DFT results

Q: What does G0W0@r²SCAN give for Pt2Mo-type MoNi2 (Immm)?
A: The excited-electron lifetime at 2 eV from one-shot GW is 5.9 fs, the electron IMFP at 2 eV (G0W0) is 3.0 nm, the electron IMFP at 5 eV (G0W0) is 1.7 nm, the G0W0 quasiparticle lifetime of holes 2 eV below the Fermi level is 4.5 fs and the hole λ_inel (2 eV, G₀W₀) is 1.0 nm.